Simulation summary

Task: estimate the DFT-r2SCAN result for Au5 Cu6 Mn1 (space group Immm, orthorhombic).
Answer: average atomic basin volume of manganese from Bader analysis 11.3 Å^3, average atomic basin volume of copper from Bader analysis 11.5 Å^3 and average atomic basin volume of gold from Bader analysis 18.4 Å^3

Q: What does DFT-r2SCAN give for Bi1 La1 Ni2 Sb1 (space group P4/nmm, tetragonal)?
A: The ΔH_f is -0.60 eV atom⁻¹.